rigid-ion Morse (force field) run on Sr2ZrSnO6 (P4/m), (110) biaxial strain, ε = -1% finished: strain energy E_s = 3.370 meV per atom, mean biaxial stress (tension positive) = -4.015 GPa
DFT (r2SCAN) run on MgHfTiO5 (Amm2) finished: harmonic average of the effective mass of holes over crystal directions = 3.049 mₑ